{"compound": "amorphous In-Ga-Zn oxide (In:Ga:Zn = 2:1:2)", "system": "Zn atom (with a share of the trapped electrons; neighbours O at 2.05, 2.07 and 2.13 Å; nearest metal Ga at 2.46 Å; 1.16 Å from the defect) at an O vacancy (charge 0; the missing O was bonded to 1 Ga and 3 Zn; nearest metals Zn at 1.2 Å, Ga at 1.9 Å, Zn at 2.3 Å, Zn at 2.6 Å and Zn at 3.6 Å)", "method": "DFT-r2SCAN", "remark": "a learned potential made the glass", "increase in s-electron count within the atomic sphere relative to the same atom without the defect": 0.12}
{"compound": "amorphous indium-zinc oxide (1:5 In:Zn)", "system": "Zn atom (with a share of the trapped electrons; neighbours O at 1.97, 1.99 and 2.07 Å; nearest metal Zn at 2.51 Å; 1.59 Å from the defect) at an O vacancy (charge 0; the missing O was bonded to 4 Zn; nearest metals Zn at 1.6 Å, Zn at 1.8 Å, Zn at 1.8 Å, Zn at 2.2 Å and Zn at 2.7 Å)", "method": "DFT-r2SCAN", "remark": "a learned potential made the glass; it may ionize in a larger cell", "increase in s-electron count within the atomic sphere relative to the same atom without the defect": 0.05}